Simulation summary

crystal; system; method; remark; C_Q(¹⁷O) [MHz]; asymmetry parameter of the nuclear quadrupole interaction
low-density non-crystalline InGaZnO₄ (mass density 5.53 g/cm³); "O atom (bonded to 1 In, 1 Ga and 1 Zn; 3.40 Å from the defect) at interstitial H (charge +1; as a hydroxyl; nearest metals Zn at 2.5 Å, In at 2.6 Å, Zn at 2.6 Å, Ga at 2.7 Å and Zn at 2.9 Å)"; DFT (r2SCAN); "such values missed their lab check; a learned potential made the glass; the structure isn't a minimum in HSE06; includes a lasting rearrangement of the glass"; 5.61; 0.40